GFN1-xTB (tight binding) predicts that In2Al3NP4 [R3m, No. 160] has an atomic volume of 21.8 Å³ per atom.